When a surface O atom (bonded to 2 Mo, and to Hf of the adsorbate; 0.5 Å above the adsorbate-free surface's top heavy atom) beside the adsorbed product of the step HfCl4 → HfCl3* + Cl* on 0.5 ML O(3-fold hollow)/Mo(110)-(2×1) (surface coverage 0.89 nm⁻²) is calculated with r2SCAN+rVV10 (remark: the product may have lower forms), the shortest bond length O-Mo is 2.08 Å, the longest bond length O-Mo is 2.16 Å and the bond length O-Hf (to the adsorbate) is 1.96 Å. We ran B2GP-PLYP-D3(BJ)//ωB97X-D3(BJ) on the gas-phase ion-pair formation e⁻ + SnMe2F2 → SnMeF2⁻ + CH3⁺ + e⁻ (remark: not checked against measurements) and found that its thermochemical threshold energy at 0 K is 9.79 eV. We ran r2SCAN with semicore states on an O atom (bonded to 2 In and 1 Ga at 1.89 to 2.18 Å) in amorphous In-Ga-Zn oxide (In:Ga:Zn = 1:2:1) (defect-free, quenched sample 2) (remark: such values missed their lab check; a learned potential made the glass) and found that its quadrupole coupling C_Q of ¹⁷O is 6.14 MHz. When the reaction CH3C(O)NCH2* + O* → CH3C(O)NCH* + OH* on Co(0001) is calculated with optB88-vdW//rev-vdW-DF2 (remark: not checked against measurements), the reaction energy (each species adsorbed separately) is 0.31 eV. When one H2 molecule in SiO2 in the amorphous state (closest guest–host pair H···O at 2.18 Å, in one cell's bottleneck, bounded by a ring of 9 Si plus 9 O and centred 2.25 Å from the nearest atom of the glass without the guest) is calculated with r2SCAN+rVV10 (remark: not checked against measurements; a learned potential made the glass), the barrier to permeation (highest point of the easiest path through the glass, relative to the free gas) is 0.31 eV, the barrier to diffusion (highest point of the easiest path through the glass, relative to the lowest site) is 0.42 eV and the zero-point correction to the barrier to permeation is 0.11 eV. When intact Si–Si bond close to the SiO2/Si(001) interface (0.2 Å into the amorphous SiO2 from interface 2, total charge +1, reaction: Si-H-Si → Si-Si + H on a nearby anion) is calculated with r2SCAN + transition-state theory with a kT/h prefactor (remark: one path at one site in one model; the products have a lower arrangement; not checked against measurements), the log10 of the zero-point-corrected reverse rate per second (at 125 °C) is 1.2 and the log10 of the zero-point-corrected reverse rate per second (at 400 °C) is 6.2. When an O_P center in zinc blende BP (space group #216) (q = +1, defect density 1×10²⁰ cm⁻³, without phonon-carrier scattering) is calculated with PBEsol (partly with r2SCAN force constants) + T-matrix and Boltzmann transport (remark: the same calculation in r2SCAN missed its lab check on dopants that give free carriers), the lattice thermal conductivity at 200 K is 327 W/(m K), the lattice thermal conductivity at 400 K is 157 W/(m K) and the lattice thermal conductivity at 600 K is 111 W/(m K). When an O atom (bonded to 1 In and 2 Ga; 3.15 Å from the defect) at an O vacancy holding one H (charge -1; as H on metal; the missing O was bonded to 2 Ga and 2 Zn; nearest metals Ga at 1.8 Å, Zn at 2.5 Å, Ga at 2.9 Å, In at 3.3 Å and Zn at 3.5 Å) in amorphous InGaZnO4 of low density (5.24 g/cm³) is calculated with DFT (r2SCAN) (remark: such values missed their lab check; a learned potential made the glass; it may ionize in a larger cell; metals trap two of the electrons, and in HSE06 such forms are almost never as stable as charge +1; includes a lasting rearrangement of the glass), the quadrupole coupling C_Q of ¹⁷O is 5.20 MHz and the field-gradient asymmetry η is 0.38. We ran PBEsol (partly with r2SCAN force constants) + T-matrix and Boltzmann transport on a C_P center in ZB InP (q = -1, defect density 1×10²⁰ cm⁻³, without phonon-carrier scattering) (remark: the same calculation in r2SCAN missed its lab check on dopants that give free carriers; the defect's scattering is probably a little low) and found that its reduction of the lattice thermal conductivity at 300 K is 35 % and its added thermal resistivity at 300 K is 10 m K/kW. When RP-structured Ca3Hf2O7 ((001) film at 0% biaxial strain, space group Cmc21, the ideal Ruddlesden-Popper cell's axes a ≤ b) is calculated with DFT (LDA) (remark: not checked against measurements), the lattice constant a is 3.966 Å, the lattice constant b is 3.966 Å, the lattice constant c is 19.483 Å, the volume per formula unit is 153.20 Å³ and the mean bond angle at the anions that join octahedra is 146.2 degrees. We ran PBE0-D3(BJ)/SMD//B3LYP-D4 on the formation of CH4 and Si(OH)3(ONH2) from Si(OH)3(CH3) and NH2OH in aqueous solution (undissociated solutes at 1 mol L⁻¹ in pure water, no explicit solvent molecules) (remark: checked against only a few measurements) and found that its Gibbs energy of reaction at 25 °C is -78.1 kJ/mol. We ran r2SCAN+rVV10//rev-vdW-DF2 on Cl transfer from adsorbed cyclo[CH(SiCl2)CHCHCHCH] to the Si-terminated RhSi(011) surface (MnP type, indexed with b < a < c) to form adsorbed cyclo[CH(SiCl)CHCHCHCH] (remark: the same calculation in rev-vdW-DF2 missed its lab check) and found that its activation barrier from the adsorbed reactant is 0.49 eV. When the gas-phase electron–SiO(OH) collision process yielding the Si(OH)⁺ fragment ion, a neutral O atom and 2 free electrons is calculated with r2SCAN-D4//ωB97X-D3(BJ) (remark: not checked against measurements), the thermochemical threshold energy at 0 K is 12.72 eV. When an isolated slab with 6 metal-atom layers built from bulk P21/c HfO2 in the (001) orientation (2×1 cell, bare, doped with 2 La for Hf and 1 O vacancy per 53 Å² cell, dopants in the outermost cation layer) is calculated with PBEsol on r2SCAN+rVV10 geometries (remark: not checked against measurements; includes a lasting rearrangement of the host), the solution energy (taking up hexagonal La2O3 and giving off monoclinic HfO2) is -0.895 eV per La and the change on doping in the vacuum-level step (face near the dopants minus far face) is -1.74 eV. We ran PBE0-D3(BJ)//ωB97X-D3(BJ) on the gas-phase dissociative ionization e⁻ + InCl(NH2)2 → In(NH2)2⁺ + Cl + 2 e⁻ (remark: not checked against measurements) and found that its thermochemical threshold energy at 0 K is 10.64 eV. When vacancy-compensated Ge-doped Al0.75Sc0.25N in the layered hexagonal phase, kept flat, with 18.8% Ge and 6.25% vacancies per cation site (zero stress, one Al24Sc12Ge9N48 special quasirandom structure (SQS)) is calculated with DFT (r2SCAN) (remark: not checked against measurements), the energy relative to the wurtzite phase is 166.9 meV per formula unit. When gaseous [W(NH2)5]2 is calculated with r2SCAN-D4//PBE0-D3(BJ) (remark: a ground state's spin is unsure), the energy of the triplet relative to the singlet is -0.9 kJ/mol. We ran hybrid DFT (HSE06) on BaPdAs2 (space group Cmcm) (r2SCAN structure, axes c < a < b) and found that its ballistic conductance per area (across the (111) plane) is 0.380 ×10¹⁵ S/m². We ran ωB97M-V//ωB97X-D3(BJ) on the product complex of the gas-phase ligand exchange WOCl4 + Al(N(CH3)2)3 → WO(N(CH3)2)Cl3 + Al(N(CH3)2)2Cl (singlet) (remark: not checked against measurements) and found that its enthalpy at 298 K relative to the separated reactants is -181.7 kJ/mol. When the gas-phase ligand exchange via proton transfer Rh(CH2CHCH2)3 + CH3CH(CH3)OH → Rh(CH3CH(CH3)O)(CH2CHCH2)2 + CH3CHCH2 is calculated with transition-state theory with Eckart tunneling on PW6B95-D3(BJ)//ωB97X-D3(BJ) (remark: the same calculation in ωB97M-V missed its lab check on rates), the log10 of the rate constant in cm³ molecule⁻¹ s⁻¹ (100 °C, high-pressure limit) is -24.3, the log10 of the rate constant in cm³ molecule⁻¹ s⁻¹ (200 °C, high-pressure limit) is -22.6, the log10 of the rate constant in cm³ molecule⁻¹ s⁻¹ (300 °C, high-pressure limit) is -21.5 and the log10 of the rate constant in cm³ molecule⁻¹ s⁻¹ (400 °C, high-pressure limit) is -20.7. We ran DFT (PBEsol) on Pt3 cluster on Ag(111) (most stable cluster geometry obtained, surface reaction not included) (remark: the same calculation in r2SCAN+rVV10 missed its lab check; the program warned about an electronic state) and found that its binding energy per atom against free atoms (positive if bound) is 4.86 eV. When gaseous IrCp(cod) (name: (1,5-cyclooctadiene)(cyclopentadienyl)iridium) is calculated with binary-encounter-Bethe (BEB) theory on Hartree-Fock orbitals with an ωB97M-V threshold (remark: not checked against measurements; Hartree-Fock's electronic state may differ from DFT's), the peak total electron-impact ionization cross section is 36.3 Å² and the electron energy at the peak of the ionization cross section is 74 eV. We ran DFT (r2SCAN) on a Li_Hf center in m-HfO2 (q = -3) (remark: such values missed their lab check) and found that its initial-state O 1s binding-energy shift from the perfect crystal (one atom 1.9 Å from the defect's centre) is -1.28 eV, its initial-state O 1s binding-energy shift from the perfect crystal (one atom 2.0 Å from the defect's centre) is -1.34 eV, its initial-state O 1s binding-energy shift from the perfect crystal (one atom 2.2 Å from the defect's centre) is -1.19 eV, its initial-state O 1s binding-energy shift from the perfect crystal (one atom 2.3 Å from the defect's centre) is -1.20 eV, its initial-state O 1s binding-energy shift from the perfect crystal (one atom 2.4 Å from the defect's centre) is -1.04 eV and its initial-state O 1s binding-energy shift from the perfect crystal (one atom 2.5 Å from the defect's centre) is -1.25 eV. We ran ωB97M-V without VV10//ωB97X-D3(BJ) on gaseous PMe2(OSiMe3) (name: dimethyl(trimethylsiloxy)phosphine) and found that its dipole moment is 0.27 D. When an O atom (in C3H9GeO3; bonded to C and Ge, and to Cu of the surface; one of 2 alike) of reacted Ge(OMe)4 (split into C3H9GeO3 (on Cu) and CH3O (on Cu)) on bare Cu(111) (coverage 1.14 per nm²) is calculated with r2SCAN on r2SCAN+rVV10 geometries (remark: other products may be lower), the Bader charge of O (ground state) is -1.20 e, the Bader charge of O (with the core hole, counting its charge) is -0.74 e, the adsorbate's gain of Bader electrons with the core hole (which overstates the charge transfer) is 0.54 and the range of the initial-state O 1s shifts over the like atoms (highest less lowest) is 0.05 eV. We ran LAK + Boltzmann transport with a constant relaxation time on TiP-type ZrAs (space group P63/mmc) (r2SCAN structure) (remark: the same calculation in r2SCAN missed its lab check on Hall coefficients for a constant mean free path) and found that its ordinary weak-field Hall coefficient at 295 K (negative if electron-like) (field along a) is -17.0 ×10⁻¹⁰ m³/C, its ordinary weak-field Hall coefficient at 295 K (negative if electron-like) (field along c) is -6.22 ×10⁻¹⁰ m³/C and its ordinary weak-field Hall coefficient at 295 K (negative if electron-like) (averaged over directions) is -13.4 ×10⁻¹⁰ m³/C. When the gas-phase dissociative electron attachment e⁻ + GaMePh → GaPh + CH3⁻ is calculated with B2GP-PLYP-D3(BJ)//ωB97X-D3(BJ) (remark: not checked against measurements), the thermochemical threshold energy at 0 K is 1.41 eV. When the second transition state in the aqueous cleavage of the Hf-O bond of Hf(OH)3-OSi(OH)3 (a cluster model of a silicate of Hf) by HF (3 further explicit waters, etchant at 1 mol/L, a path on which the metal first binds the new group; at this point: 2 H transfers) is calculated with B3LYP-D4/C-PCM, the Hf-O distance (bond to the leaving group) is 2.199 Å and the magnitude of the imaginary frequency is 641 cm-1. When H2 adsorbed on amorphous Si3N4 with 4.3 NH2 and 4.3 NH per nm², carrying the product of Mo(PhEt)2 → Mo(PhEt)* + PhEt (surface cell area 1.16 nm²) is calculated with transition-state theory on r2SCAN+rVV10 (remark: not checked against measurements; one patch of a glass that a learned potential made; the precursor's own reaction is doubtful; the slab has a lower form), the log10 of the rate constant of molecular desorption in s⁻¹ (350 °C) is 13.1 and the log10 of the rate constant of molecular desorption in s⁻¹ (450 °C) is 13.1. When hydrolytic Si–O bond scission of Si(OH)F2-OH by H3O⁺ in aqueous acid (1 M etchant, 3 more waters treated explicitly, associative channel) is calculated with DLPNO-CCSD(T)/CBS//B3LYP-D4 plus ωB97M-V/SMD solvation (remark: this method missed its lab check; probably too high, as the hydronium must stay beside the bond), the Gibbs energy barrier at 25 °C (largest rise from the reactants or any minimum reached first) is 63.5 kJ/mol and the log10 of the Eyring rate per bond in s⁻¹ (25 °C, 1 mol/L of etchant) is 1.7. We ran PBE0-D3(BJ)//ωB97X-D3(BJ) on gaseous SiClBr2I (name: dibromochloroiodosilane) (remark: not checked against measurements) and found that its vertical electron affinity is 0.32 eV, its adiabatic electron affinity is 1.48 eV and its anion vertical detachment energy is 2.85 eV. We ran r2SCAN + Boltzmann transport with a constant mean free path on CaHgSn intermetallic (space group #186) (after r2SCAN structural relaxation) (remark: not checked against measurements) and found that its transverse orbital magnetoresistance Δρ/ρ (averaged over three axes, with field times mean free path at 100 T nm) is 5.7 %, its transverse orbital magnetoresistance Δρ/ρ (averaged over three axes, with field times mean free path at 1000 T nm) is 180 %, its longitudinal orbital magnetoresistance Δρ/ρ (averaged over three axes, with field times mean free path at 100 T nm) is 2.0 % and its longitudinal orbital magnetoresistance Δρ/ρ (averaged over three axes, with field times mean free path at 1000 T nm) is 19 %.